| compound | functional | remark | log10(k_des/s⁻¹) at 200 °C | log10(k_des/s⁻¹) at 300 °C | log10(k_des/s⁻¹) at 400 °C |
|---|---|---|---|---|---|
| CH3CCH adsorbed on the Co (0001) facet | detailed balance with unit sticking on rev-vdW-DF2 | this method missed its lab check on binding energies | -12.2 | -7.0 | -3.5 |
| AlBr3 adsorbed on Al-terminated Al3Ti(110) | detailed balance with unit sticking on r2SCAN+rVV10//rev-vdW-DF2 | the same calculation in rev-vdW-DF2 missed its lab check on binding energies | -6.6 | -2.6 | 0.2 |
| CH3C(NH)NH2* on Al/Co-terminated CoAl(110) | detailed balance with unit sticking on rev-vdW-DF2 | this method missed its lab check on binding energies | 0.9 | 4.1 | 6.3 |
| CO2 adsorbed on Si-terminated TaSi2(10-12) | detailed balance with unit sticking on rev-vdW-DF2 | this method missed its lab check on binding energies; the surface itself rearranges; some starts fell apart, so it may be short-lived | 9.9 | 11.1 | 11.9 |
| BHF2 adsorbed on the Mo (111) facet | detailed balance with unit sticking on optB88-vdW//rev-vdW-DF2 | the same calculation in rev-vdW-DF2 missed its lab check on binding energies | 4.2 | 6.4 | 7.9 |
| PF3 adspecies on the Si termination of NiSi2(111) | detailed balance with unit sticking on r2SCAN+rVV10//rev-vdW-DF2 | the same calculation in rev-vdW-DF2 missed its lab check on binding energies | 12.5 | 12.9 | 13.2 |
| I adatom on Si-terminated tetragonal MoSi2(112) | detailed balance with unit sticking on r2SCAN+rVV10//rev-vdW-DF2 | the same calculation in rev-vdW-DF2 missed its lab check on binding energies | -15.4 | -10.2 | -6.7 |
| cyclo[C(CH2CH3)CH2CH2CH2CH] adsorbed on Si-terminated IrSi(011) (axes b < a < c) | detailed balance with unit sticking on optB88-vdW//rev-vdW-DF2 | the same calculation in rev-vdW-DF2 missed its lab check on binding energies | 5.3 | 7.6 | 9.2 |
| SiO adsorbed on the Si-terminated (112) surface of tetragonal WSi2 | detailed balance with unit sticking on r2SCAN+rVV10//rev-vdW-DF2 | the same calculation in rev-vdW-DF2 missed its lab check on binding energies | -12.9 | -7.8 | -4.3 |
| CH4* on Al/Ni-terminated NiAl(110) | detailed balance with unit sticking on rev-vdW-DF2 | this method missed its lab check on binding energies | 11.7 | 11.7 | 11.7 |
| cyclo[CH2CH2CH2CHCH](ads) on Ir(211) | detailed balance with unit sticking on optB88-vdW//rev-vdW-DF2 | the same calculation in rev-vdW-DF2 missed its lab check on binding energies | -4.6 | -0.7 | 2.0 |
| O2 on Ni-terminated δ-Ni2Si(100), axes b < a < c | detailed balance with unit sticking on r2SCAN+rVV10//rev-vdW-DF2 | the same calculation in rev-vdW-DF2 missed its lab check on binding energies; some starts fell apart, so it may be short-lived | -2.0 | 1.1 | 3.3 |
| SiH3F adsorbed on Si-terminated NbSi2(10-12) | detailed balance with unit sticking on r2SCAN+rVV10//rev-vdW-DF2 | the same calculation in rev-vdW-DF2 missed its lab check on binding energies; some starts fell apart, so it may be short-lived | 5.5 | 7.4 | 8.8 |
| CH3NH2 adsorbed on the Cu (111) facet | detailed balance with unit sticking on rev-vdW-DF2 | this method missed its lab check on binding energies | 8.3 | 9.6 | 10.5 |
| PtF4 adsorbed on Si-terminated PtSi(011) (axes b < a < c) | detailed balance with unit sticking on r2SCAN+rVV10//rev-vdW-DF2 | the same calculation in rev-vdW-DF2 missed its lab check on binding energies | -48.3 | -37.0 | -29.0 |
| PF3 on Mo/N-terminated β-Mo2N(001) | detailed balance with unit sticking on optB88-vdW//rev-vdW-DF2 | the same calculation in rev-vdW-DF2 missed its lab check on binding energies; some starts fell apart, so it may be short-lived | 1.4 | 4.0 | 5.8 |